First-principles data

* Mg₇Au₂ intermetallic (space group P3̄m1): DFT (r2SCAN) bulk modulus B 57 GPa
* CePtSn (space group P-62m): DFT (r2SCAN) mean atoms-in-molecules (AIM) basin volume for Ce 20.6 Å³, mean atoms-in-molecules (AIM) basin volume for Pt 26.2 Å³, mean atoms-in-molecules (AIM) basin volume for Sn 22.9 Å³
* scandium carbide Sc₃C₂ (space group R3̄c): DFT (r2SCAN) average volume per atom 15.3 A^3/atom
* thallium cadmium uranium oxide Tl₂Cd₂UO₆ (space group C2/m): DFT (r2SCAN) splitting of the top two valence bands 0.62 eV